First-principles data

With SG4, we obtain for the (110) cubic CaAuAgIn surface (F-43m, #216) (4.9 Å thin film) a work function of 3.0 eV. Calculations on a (10-10)-oriented slab of BaRh$_{2}$In (≈12-Å-thick layer, indices in the ordered crystal's lattice basis) with HSE12 yield a work function of 2.9 eV. With DFT (LDA), we obtain for the (010) orthorhombic Hf$_{4}$CN surface (Cmmm, #65) (7.5 Å thin film) a work function of 3.0 eV. Calculations on the (101) tetragonal Ti$_{2}$Cr surface (I4/mmm, #139) (5.8 Å thin film) with r²SCAN+rVV10 yield a work function of 3.4 eV. Calculations on the (10-10) trigonal TaMoAs$_{2}$ surface (P-3m1, #164) (8.6 Å thin film) with r²SCAN+SOC yield a work function of 4.6 eV. Calculations on the (100) monoclinic Ti$_{4}$Mo$_{3}$ surface (C2/m, #12) (9.5 Å thin film) with HSEsol yield a work function of 3.7 eV. With DFT-PBEsol, we obtain for the (010) orthorhombic Zr$_{3}$B$_{4}$ surface (Immm, #71) (8.8 Å thin film) a work function of 4.1 eV. Calculations on the (11-20) trigonal Co$_{2}$AgAl surface (P3m1, #156) (5.4 Å thin film) with DFT-HSE06 yield a work function of 4.2 eV. With DFT-r2SCAN, we obtain for the (001) monoclinic Ca$_{8}$PtIn$_{2}$ surface (C2/m, #12) (6.7 Å thin film) a work function of 3.1 eV. Calculations on the (100) surface of BaRhPtIn2 (P4/nmm) (7.0 Å film) with r²SCAN+SOC yield a work function of 3.6 eV. Calculations on the (100) tetragonal LaAgSb$_{2}$ surface (P4/nmm, #129) (4.4 Å thin film) with WC yield a work function of 4.3 eV. Calculations on the (100) tetragonal CuHfP$_{2}$ surface (P4/nmm, #129) (10.6 Å thin film) with WC yield a work function of 4.6 eV. With DFT-r2SCAN, we obtain for the (110) cubic AuNiSb surface (F-43m, #216) (8.5 Å thin film) a work function of 4.8 eV. With DFT-HSE06, we obtain for a (010) film of VNi2Ge (about 8 Å thick (on the ordered crystal's own axes), with Pt for the outermost Ni) a work function of 4.8 eV. With DFT-PBEsol, we obtain for a (100) film of CaPdNiP2 (about 8 Å thick, with La for the outermost Ca) a work function of 3.7 eV. Calculations on the (101) surface of Sr2YCu3O6 (P4/mmm) (10.7 Å film) with BEEF-vdW yield a work function of 3.8 eV. Calculations on the (010) orthorhombic CaMg$_{2}$Rh surface (Pnma, #62) (11.7 Å thin film) with DFT-HSE06 yield a work function of 3.3 eV. With SCAN+rVV10, we obtain for the (100) surface of LaAg2Si2 (I4/mmm) (8.5 Å film) a work function of 3.9 eV. Calculations on the (101) surface of MgSc3Ni2 (P4/mmm) (9.1 Å film) with DFT (LDA) yield a work function of 3.8 eV. With DFT-r2SCAN, we obtain for the (101) tetragonal Pt$_{3}$Cu$_{4}$ surface (I4/mmm, #139) (8.2 Å thin film) a work function of 4.9 eV. With DFT (LDA), we obtain for the (001) tetragonal V$_{4}$Al$_{5}$ surface (I4/mmm, #139) (7.1 Å thin film) a work function of 4.5 eV. With DFT (LDA), we obtain for the (100) tetragonal YFe$_{2}$GeP surface (I4mm, #107) (5.8 Å thin film) (remark: doubtful) a work function of 4.4 eV. With optB88-vdW, we obtain for the (11-20) trigonal RhCoNiAl$_{3}$ surface (P3m1, #156) (4.1 Å thin film) a work function of 4.6 eV. Calculations on the (110) surface of Sr4Mg5La (P4/mmm) (11.5 Å film) with vdW-DF yield a work function of 1.6 eV.